Simulation summary

At the HSE06 fit to orders level, orthorhombic GdCrO3 (transition: Néel) shows a Curie-Weiss temperature from HSE06 energy mapping of -63 K. Experimentally, GdCrO3 (Pnma) has a Curie-Weiss temperature of -20 K (magnetic susceptibility).

According to HSE06 fit to orders, CaVO2 (R-3m, #166) (transition: Néel) has a Curie-Weiss temperature from HSE06 energy mapping of -782 K.